DFT results

Within DFT-r2SCAN, LuAgSe2 [R-3m] is found to have an enthalpy of formation of -1.29 eV per atom. Within DFT-r2SCAN, BeSiN2 [P3m1] is found to have a volumetric mass density of 3.22 g/cm3 and a cohesive energy of 5.73 eV per atom. Measurements on BeSiN2 (wurtzite, P63mc) find a density of 3.24 g/cm³ (X-ray density).